DFT results

r²SCAN gives monoclinic TaNi4Ga (010) (space group C2/m) (thickness t = 15.5 Å) a specific surface energy of 2.57 J/m2.